Simulation summary

DFT-r2SCAN predicts that the neutral v_Se defect in RbTlSe3 (Cmc21) has a ΔM_tot per vacancy of 0.00 μ_B.
r2SCAN+rVV10 predicts that the neutral v_Cd defect in CdZn2Te3 (Imm2) has a ΔM_tot per vacancy of 0.00 μ_B.
r2SCAN+rVV10 gives the neutral v_S defect in ordered Hg0.2Cd0.8S (R3m) a ΔM_tot per vacancy of 0.00 μ_B.
r2SCAN+rVV10 gives the neutral v_Al defect in CuHg2AlTe4 (I-4) a ΔM_tot per vacancy of 0.00 μ_B.